Sc$_{2}$HfIr$_{2}$ (11$\bar{2}$0) surface (P$\bar{3}$m1, No. 164), 6.7 Å thick film
functional: r2SCAN+SOC
remark: doubtful: it includes the strain energy of another functional's geometry
γ$_{surf}$: 1.82 J/m^2